Simulation summary

Compound; Symmetry; Case; Method; Remark; Result
YMnRuC2; I-4m2; neutral Ru vacancy, 25-atom cell; HSE12; -; "density of states within about 0.4 eV of the Fermi level 0.287 states/eV per atom; spin polarisation near the Fermi level -14.02 %; largest spin moment on one atom 2.805 μB"
AlHfLiPt; F-43m; Al-site Ge (Ge_Al), 1 in 8; GGA-PBEsol; -; "lattice constant a 6.269 Å; mean distance from the doped site to its 8 nearest neighbours 2.731 Å; change in volume per atom 0.288 %"
AlN2Ta; P3m1; (11-20) surface, 6.2 Å film; AM05; -; ionization potential 3.56 eV
Ca4Mg; I4/m; -; HISS; -; calculated band gap 0.00 eV
AgGaS3Zn; Cm; -; GGA-PBEsol; without LO-TO splitting; top optical phonon 380 cm⁻¹
Zr4TiIn5; P4/mmm; neutral In-on-Ti antisite, 40-atom cell; GGA-PBEsol; -; density of states within about 0.4 eV of the Fermi level 0.657 states/eV per atom
MnRe3Au4Ga8; Fmm2; -; GGA-PBEsol; -; volume 15.7 Å³ per atom
Pd4Sc5Si6; C2/m; neutral Si vacancy (V_Si) (next to 2 Pd, 6 Sc and 1 Si), 30-atom cell, from the pure elements; SevenNet-l3i5 (machine-learned potential); -; defect formation energy 1.96 eV